First-principles data

Within DFT-r2SCAN, H_i near the a-Al2O3/a-SiO2 interface (within amorphous Al2O3, 1.5 Å off interface 1, attached to 1 O in charge state q = +1, to 2 Al in charge state q = -1) (remark: one site in one model; a metastable level in HSE06; the H stays a proton, with its electrons on the stack's own atoms; its depth differs with its charge; the same calculation in HSE06 missed its lab check) is found to have a (0/-1) charge transition level above the a-Al2O3 VBM of 1.41 eV.